Computed values

| compound | symmetry | case | method | remark | surface energy γ [J m⁻²] |
|---|---|---|---|---|---|
| (10$\bar{1}$0)-oriented trigonal ordered SrNi$_2$Ge$_{0.5}$Si$_{0.5}$ surface | P$\bar{3}$m1 | 10.5 Å slab | PBEsol | - | 1.60 |
| (11$\bar{2}$0)-oriented trigonal LaGa$_2$Ge$_2$ surface | P$\bar{3}$m1 | 6.6 Å slab | PBEsol | - | 0.83 |
| (100)-oriented tetragonal LaPt$_2$Zn$_4$ surface | P4$_2$/mnm | 11.3 Å slab | r2SCAN | - | 1.53 |
| (001)-oriented tetragonal RuGeSi surface | P4/nmm | 21.5 Å slab | PET-MAD-S 1.6 (machine-learned potential) | - | 0.99 |
| (110)-oriented cubic ZrAuGa surface | F$\bar{4}$3m | 17.6 Å slab | MS0 | doubtful: it includes the strain energy of another functional's geometry | 1.93 |
| (11$\bar{2}$0)-oriented rhombohedral ZnInF$_6$ surface | R$\bar{3}$ | 13.2 Å slab | PBEsol | - | 0.48 |
| (100)-oriented monoclinic Sc$_3$AsTe surface | P2$_1$/m | 12.8 Å slab | PBEsol | - | 1.02 |
| (110)-oriented tetragonal NbPd$_3$Zn$_2$ surface | P4/mmm | 8.0 Å slab | HSE06 | doubtful: it includes the strain energy of another functional's geometry | 1.70 |